Simulation summary

| Crystal | Space group | Functional | Result |
|---|---|---|---|
| orthorhombic Mg6Au5As | Immm, no. 71 | DFT (r2SCAN) | density of states at the Fermi level 0.32 per eV per atom |
| LaIn2Ge | P4mm | DFT (r2SCAN) | atomic volume 26.2 Å^3/atom |
| rhombohedral LaMg2AgAu4 | R-3m, no. 166 | DFT (r2SCAN) | unscreened free-carrier plasma energy ħω_p 4.86 eV; minimum Drude plasma frequency over polarization directions 3.79 eV; Q_LSP (−ε′/ε″) at 633 nm 0.57; fraction of incident sunlight absorbed by an opaque specimen 32 %; visible light transmittance of a 10 nm film 24 %; hyperbolic bandwidth 0.00 eV |
| hexagonal LiSmSn | P6_3mc, no. 186 | DFT (r2SCAN) | rigidity modulus 44.4 GPa; modulus of elasticity 105 GPa; lateral contraction ratio ν 0.18; mass density 6.27 g/cm3; inverse volume compressibility 54.5 GPa; universal anisotropic index 0.10 |
| orthorhombic Sr4SbS2 | Cmcm, no. 63 | r2SCAN+rVV10 | average QTAIM charge of Sr 1.39 e; average QTAIM charge of Sb -2.06 e; average QTAIM charge of S -1.57 e |
| Sc3C2F | Immm | DFT (r2SCAN) | distance between the nearest scandium and carbon atoms 2.25 Å; distance between the nearest scandium and fluorine atoms 2.31 Å |
| tetragonal UNi2P2 | I4/mmm, no. 139 | DFT (r2SCAN) | U 6d partial density of states at the Fermi level per eV per U atom 0.30; U 5f partial density of states at the Fermi level per eV per U atom 0.82; Ni 3d partial density of states at the Fermi level per eV per Ni atom 0.36; P 3p partial density of states at the Fermi level per eV per P atom 0.21 |
| tetragonal CuMg30VO32 | P4/mmm, no. 123 | r2SCAN+U | magnetic moment 0.03 μB/atom |
| triclinic TlWH2Cl8 | P-1, no. 2 | r2SCAN+U+rVV10 | electron effective mass mn* (density of states) 1.6 m0; effective density of states in the conduction band at 300 K 5.1e+19 cm⁻³; ΔE to next CB (same spin) 0.17 eV; absolute energy difference between the majority- and minority-spin conduction band edges 0.56 eV; mh* 3.0 m0; hole DOS effective mass 2.3 m0 |
| orthorhombic Tl2FeSnF6 | Pmmn, no. 59 | r2SCAN+U shifted to the HSE06 gap | computed absorption edge offset above Eg 1.50 eV; photon energy hν at the 10 per micron onset of direct absorption 4.49 eV; direct-transition absorption coefficient α(589 nm) 0.00 per μm; ideal solar cell efficiency for a 0.5 μm thick absorber with direct absorption only 2.2 % |
| monoclinic CaNbSi2O7 | C2, no. 5 | DFT (r2SCAN) | K0 154 GPa |
| paraelectric potassium selenate | - | DFT (r2SCAN) | conduction-band effective mass 0.60 m0 |
| orthorhombic IBr (iodine monobromide) | Cmcm, no. 63 | r2SCAN + spin-orbit coupling | spin splitting of the valence band 0.00 meV; valence-band spin-splitting strength αv 0.00 eV Å; magnitude of the conduction-band spin splitting 0.00 meV; conduction-band spin-splitting coefficient α 0.00 eV Å |
| monoclinic Rh2SiSb | P2_1/m, no. 11 | DFT (r2SCAN) | mean interband ε″ (800–2500 nm) 18 |
| monoclinic CaGe(BO3)2 | C2/c, no. 15 | DFT (r2SCAN) | number of electrons in occupied 4s states per Ge atom 0.6; DOS-weighted average of E − E_VBM over occupied Ge 4s states -8.65 eV; number of electrons in occupied 4p states per Ge atom 1.0; DOS-weighted average of E − E_VBM over occupied Ge 4p states -5.61 eV; number of electrons in occupied 2p states per B atom 1.0; DOS-weighted average of E − E_VBM over occupied B 2p states -4.48 eV |
| orthorhombic ScNi4Ga2 | Fmmm, no. 69 | DFT (r2SCAN) | volume-normalised absorption cross-section of a small spherical particle in water over 400–700 nm 18 μm²/μm³; volume-normalised absorption cross-section of a small spherical particle in water over 700–1350 nm 6.6 μm²/μm³ |
| orthorhombic Pt3Cu5 | Cmmm, no. 65 | DFT (r2SCAN) | imaginary part of the interband dielectric function at 3 eV 12; imaginary part of the interband dielectric function at 5 eV 5.1 |
| triclinic BaAu2F12 | P1, no. 1 | r2SCAN+rVV10 | single-crystal elastic constant C44 5.7 GPa; single-crystal elastic constant C55 7.1 GPa; single-crystal elastic constant C66 9.7 GPa; single-crystal elastic constant C14 0.4 GPa; single-crystal elastic constant C15 0.2 GPa; single-crystal elastic constant C16 0.3 GPa |
| triclinic MgMnF5 | P-1, no. 2 | r2SCAN+U | distance between the nearest manganese and fluorine atoms 1.83 Å; distance between the nearest magnesium and fluorine atoms 1.94 Å |
| CdInICl2 | P21/m | r2SCAN + spin-orbit coupling | spin splitting of the valence band 0.00 meV; valence-band spin-splitting strength αv 0.00 eV Å; magnitude of the conduction-band spin splitting 0.00 meV; conduction-band spin-splitting coefficient α 0.00 eV Å |
| monoclinic Na2MgPuTe4 | P2/m, no. 10 | r2SCAN+rVV10 | E_f -1.12 eV atom⁻¹ |
| MgPdCuIn | F-43m | DFT (r2SCAN) | real part of the dielectric function at 633 nm -6.6; ε″(633 nm) 2.3 |
| orthorhombic TaMn12 | Fmm2, no. 42 | DFT (r2SCAN) | density of states at the Fermi level 0.63 per eV per atom |
| tetragonal La5Ni2Ge | I4/mcm, no. 140 | DFT (r2SCAN) | La 5d partial density of states at the Fermi level per eV per La atom 0.77; La 4f partial density of states at the Fermi level per eV per La atom 0.076; Ni 3d partial density of states at the Fermi level per eV per Ni atom 0.28; Ge 4s partial density of states at the Fermi level per eV per Ge atom 0.027; Ge 4p partial density of states at the Fermi level per eV per Ge atom 0.22 |
| C2H4Cl2 | Pnma | r2SCAN+rVV10 | principal component of the electric field gradient at the chlorine site 35.7 ×10²¹ V/m²; EFG asymmetry (Cl) 0.06; magnitude of CQ(Cl) 70.5 MHz; highest-frequency Cl NQR line 35.2 MHz |
| tetragonal FeCoRh6 | P4/mmm, no. 123 | DFT (r2SCAN) | CIE 1976 lightness 89; a* value 0.00; CIELAB b* (+ yellow, − blue) 1; CIELAB chroma C* 1 |
| triclinic C14H28CuN2O12S2 | P-1, no. 2 | hybrid DFT (HSE06) | computed minimum vertical gap between the valence and conduction bands 3.51 eV |
| orthorhombic Na2LiZnCl5 | Cmc2_1, no. 36 | DFT (r2SCAN) | magnitude of CQ(Zn) 6.42 MHz; highest-frequency Zn NQR line 1.92 MHz |
| Tl4YNp3S8 | R-3m | r2SCAN+rVV10 shifted to the HSE06 gap | n∞ 2.77; clamped-ion dielectric permittivity ε(∞) 7.65; refractive index at 589 nm 3.43; optical anisotropy Δn in the long-wavelength limit 0.221; birefringence at a wavelength of 589 nm 0.844; photon energy hν at the 1 per micron onset of direct absorption 1.67 eV |
| hexagonal Ca2Mn12P7 | P-6, no. 174 | DFT (r2SCAN) | density of states at the Fermi level 0.50 per eV per atom |
| Ta5W | C2/m | DFT (r2SCAN) | average volume of tantalum atoms by Bader partitioning 17.2 Å3; average volume of tungsten atoms by Bader partitioning 19.8 Å3 |
| hexagonal Ni2TiGe | P6_3/mmc, no. 194 | DFT (r2SCAN) | magnitude of CQ(Ti) 17.2 MHz; highest-frequency Ti NQR line 3.68 MHz; principal component of the electric field gradient at the germanium site 12.9 ×10²¹ V/m²; EFG asymmetry (Ge) 0.00; magnitude of CQ(Ge) 61.4 MHz; highest-frequency Ge NQR line 10.2 MHz |